DFT results

According to PBEsol, MnRuNiAl intermetallic (F-43m, no. 216) (uniaxial [001] strain of +1.5%) has a lowest Γ-point phonon frequency excluding acoustic modes (imaginary reported as negative) of 198.3 cm^-1.
At the SOGGA level, V5RhGa2 intermetallic (P-4m2, no. 115) (remark: doubtful: it includes the strain energy of another functional's geometry) shows a ΔE_f of -0.39 eV per atom.
At the optB88-vdW level, rubidium potassium indium iodide (Rb2KInI4) (P2/m, no. 10) (remark: doubtful: it includes the strain energy of another functional's geometry) shows a ΔE_f of -1.56 eV per atom.
At the PET-OMAD-S (machine-learned potential) level, CaYS2 (P4/mmm) shows a ΔE_f of -2.17 eV per atom.